{"compound": "AgRhS2", "space_group": "R-3m", "method": "hybrid DFT (HSE06)", "volume [Å³/atom]": 19.3}
{"compound": "SnGe", "space_group": "R-3m", "system": "-1% biaxial strain in the (0001) plane", "method": "DFT (LDA)", "density of states within about 0.2 eV of the Fermi level [states/eV per atom]": 0.180, "mean Fermi velocity [10⁵ m/s]": 5.635}
{"compound": "TiZn3", "space_group": "P63/mmc", "method": "MACE-MPA-0 (machine-learned potential)", "formation energy [eV/atom]": -0.19}
{"compound": "ordered Na0.5Li1.5Te", "space_group": "P-4m2", "method": "TASK", "remark": "doubtful", "electron effective mass [m_e]": 0.38}